Computed values

Calculations on a dilute Pd solute in Ta₃AlC (space group Cmcm, #63) with r²SCAN yield a palladium heat of solution of -0.06 eV, a Pd solution enthalpy at saturation of 1.68 eV and a ΔV per Pd atom of 0.9 Å^3.
With the study of a defect (r²SCAN+rVV10, against HSE06's band edges), we obtain for nitrogen substituting for antimony (NSb) in Ga₄SnSb₂Se (space group I4̄2m, #121) a formation energy of the defect with the Fermi level at mid-gap, under growth conditions that favour it of 1.97 eV.